First-principles data

hybrid DFT (HSE06) run on Cs3KAu2AsP [Pm] finished: computed band gap = 1.4 eV
BLYP run on Ti4TaRh3 [P4/mmm] finished: computed band gap = 0.0 eV
DFT (r2SCAN) run on Cd4Al2AsPN8 [Pm] finished: computed band gap = 1.3 eV
TPSS run on AgZn2AlO4 [I-42m] finished: computed band gap = 0.3 eV
evGW0@PBEsol run on BaSeI [Immm], on the lattice of BaTeI finished: computed band gap = 4.0 eV
hybrid DFT (HSE06) run on AgIn2AsS2 [I-4m2] finished: computed band gap = 0.8 eV
hybrid DFT (HSE06) run on Rb4RhO4 [C2/m] finished: computed band gap = 2.5 eV
BEEF-vdW run on Li6SbAs [P-6m2], 1 + 1 superlattice finished: computed band gap = 0.5 eV